DFT results

Te hopping along As(for O)-Si⁴⁺-CH2(for O) in amorphous SiO2, model E (around 31: Si-O-Si 120° and 120°)
functional: HSE06 (VASP, on relaxed structures, arrangements: 3)
formation energy with the atom's chemical potential taken in crystalline Si: -1.74 eV

sample 9 of the contact of amorphous Ti0.50(Si,Ge)0.50 on Si0.5Ge0.5 with Ge replaced by As at plane 5, site 3 (3 Ge and 1 Si neighbours)
functional: r2SCAN (our DFT code, on VASP's structure, k points: 4)
E_seg relative to the bulk: -0.24 eV
ΔSBH for electrons: -0.750 eV

Σ5(210) GB in Rh with interstitial F at site 1
functional: r2SCAN meta-GGA
segregation energy per defect: -1.56 eV
grain-boundary free volume: 0.798 angstrom
specific resistance: 0.488 fΩ m²

vacancy-containing Σ3(112) Cu grain boundary (large-volume atomic site vacant, 2-fold supercell)
functional: r2SCAN meta-GGA
segregation energy per defect: -0.141 eV
grain boundary energy: 1.208 J m⁻²
grain-boundary free volume: 0.432 angstrom

substitutional P on Si site 1 (4 Si neighbors) in layer 4 of the a-Ni0.50(Si,Ge)0.50/Si0.5Ge0.5 contact (sample 3)
functional: r2SCAN (VASP, relaxed)
E_seg relative to the bulk: -0.5 eV
ΔSBH for electrons: -0.501 eV
ΔV (doped − undoped): -1.53 Å^3

Cu Σ5(210) grain boundary with substitutional S at the tight site in a 2-fold supercell
functional: r2SCAN (VASP, on a learned potential's structure, coarse mesh)
segregation energy per defect: -1.05 eV
grain boundary energy: 0.42 J m⁻²

Sb for Si in plane 1 (site 2, with 2 Ti and 2 Si as neighbours) at a contact of amorphous Ti0.50Si0.50 on Si, sample 10
functional: HSE06 (VASP, unrelaxed)
E_seg relative to the bulk: -1.66 eV
ΔSBH for electrons: -0.340 eV

Σ11(113) grain boundary in Mo with vacancies at both the loose site and the tight site
functional: r2SCAN meta-GGA
segregation energy per defect: -3.03 eV
grain boundary energy: 2.045 J m⁻²
grain-boundary free volume: 0.302 angstrom
specific resistance: 0.833 fΩ m²

W Σ11(332) GB with co-segregated interstitial B (site 2), interstitial N (site 3) and substitutional Si (loose site)
functional: r2SCAN (CP2K, on a learned potential's structure, f shell: True, mesh ang: 28, transmission mesh ang: 130)
specific resistance: 2.037 fΩ m²

+10.5%-strained nickel (111) surface with adsorbed O atoms
functional: the mean of r2SCAN and BEEF-vdW
adsorption energy of oxygen at a coverage of 1/4 ML: -2.79 eV
ν_⊥(O) at 1/4 ML: 360 1/cm
surface–subsurface layer swap energy with adsorbed O: 0.00 eV per atom

oxygen on a monolayer of Ir on Pt on Pd(111)
functional: r2SCAN (VASP, free layers: 2, k points: 12, layers: 4)
adsorption energy of oxygen at a coverage of 1/4 ML: -2.28 eV

amorphous Ti0.50Si0.50 contact on Si (sample 11) with In in place of the Si atom at site 1 in the film (adjacent to 6 Ti and 2 Si)
functional: r2SCAN meta-GGA
ΔV (doped − undoped): 3.59 Å^3
residual energy E_res after removing the dopant: 0.00080 eV
unsigned residual change in volume following dopant removal: 0.076 Å^3

Ge migration along the O–C–O path (C replacing Si⁴⁺) at the Si(110)/SiO2 interface under +4.0% strain (model A, around site 12, Si–O–Si angles of 131° and 129°)
functional: r2SCAN (VASP, relaxed, force limit: 0.015, mesh: 1, spin orbit: False)
E_m: 2.26 eV

a Σ7(123) grain boundary in Ir with Cl for its tight atom
functional: r2SCAN (our DFT code, on a learned potential's structure, mesh ang: 32, spin orbit: True)
segregation energy per defect: -1.73 eV
grain boundary energy: 0.5 J m⁻²

CH2→Si(4+)→O diffusion step of Si (Si(001)/SiO2 interface, model B, CH2-for-O substitution, around site 19, θ(Si-O-Si) = 145°, 144°)
functional: r2SCAN (VASP, on a learned potential's structure, mesh: 2)
final-state energy relative to the initial state of the hop: 1.95 eV

F migrating along Si³⁺–O–Si³⁺ at the Si(110)/SiO2 interface (model D, across site 13, Si–O–Si angle of 137°)
functional: r2SCAN (VASP, relaxed, force limit: 0.015)
formation energy with the atom's chemical potential taken in crystalline Si: -2.11 eV

Ru (10-14) GB structure 2 with O_i at site 2
functional: LDA (VASP, on a learned potential's structure, grain ang: 14, relaxed ang: 3)
segregation energy per defect: -2.39 eV

sample 10 of the contact of amorphous Ti0.50(Si,Ge)0.50 on Si0.5Ge0.5 with Ge replaced by In at plane 3, site 3 (2 Ge and 2 Si neighbours)
functional: HSE06 (VASP, unrelaxed, spin orbit: False)
E_seg relative to the bulk: -0.69 eV
ΔSBH for electrons: 0.469 eV

Si(II)-O-Si(IV) migration pathway for silicon at the SiO2/Si(001) interface (model A, across 19, Si-O-Si = 144°)
functional: HSE06 (CP2K, on relaxed structures, arrangements: 5, auxiliary basis: admm-tz2p, force limit: 0.025)
formation energy with the atom's chemical potential taken in crystalline Si: 4.37 eV

oxygen on Co(0001) at -4.5% strain
functional: r2SCAN (VASP, free layers: 2, k points: 12, layers: 4)
adsorption energy of oxygen at a coverage of 1/4 ML: -2.51 eV
oxygen adsorption energy for the coverage step from 1/4 to 1/2 ML: -1.40 eV

oxygen on a monolayer of Ir on Pd(111) at -2% strain
functional: the mean of r2SCAN and BEEF-vdW
adsorption energy of oxygen at a coverage of 1/4 ML: -2.06 eV
oxygen adsorption energy for the coverage step from 1/4 to 1/2 ML: -1.57 eV
surface–subsurface layer swap energy with adsorbed O: 0.17 eV per atom

O2 interacting with the Ti(0001) slab carrying 1/4 ML of chemisorbed oxygen
functional: HSE06 (our DFT code)
O2 dissociation barrier: 0.00 eV
reaction energy for dissociative O2 adsorption: -12.02 eV
work function of the surface without the incoming O2: 4.35 eV

Ge-site Ga impurity in the amorphous overlayer of the Ti0.50(Si,Ge)0.50/Si0.5Ge0.5 contact (wide sample #4, site #15, neighbors Ti ×5, Ge ×2, Si ×2)
functional: r2SCAN meta-GGA
ΔV (doped − undoped): -1.48 Å^3
residual energy E_res after removing the dopant: 3e-05 eV
unsigned residual change in volume following dopant removal: 0.00053 Å^3

insertion reaction of SiH2 with the H3Si–GeH3 σ bond
functional: CCSD(T) at the basis limit
barrier to insertion: 9.29 kJ/mol
ΔE_rxn: -229.73 kJ/mol